First-principles data

Nb_Zr in m-zirconium(IV) oxide (charge 0, spin 1/2, about C1 symmetry, nucleus: Zr with 7 O at 2.04 to 2.28 Å, 3.32 Å from the atom with the most spin) was studied in r2SCAN on HSE06 geometries (remark: hardly checked against measurements for such a metal; the isotropic part lacks core polarization; in a test radical the isotropic part was over 25% off the all-electron value), where its axial hyperfine parameter b of ⁹¹Zr (defined by A∥ = a + 2b) equals -0.36 MHz.

Within HSE, the Y_Hf–Sr_Hf pair in hafnium zirconate in Pc (polar orthorhombic phase, Hf and Zr in alternate (001) planes, charge 0, spin 1/2, about C1 symmetry, nucleus: Zr with 7 O at 2.06 to 2.23 Å, 2.13 Å from the atom with the most spin) (remark: a lower, rearranged state exists; the isotropic part lacks core polarization) is found to have an axial hyperfine parameter b of ⁹¹Zr (defined by A∥ = a + 2b) of -0.49 MHz.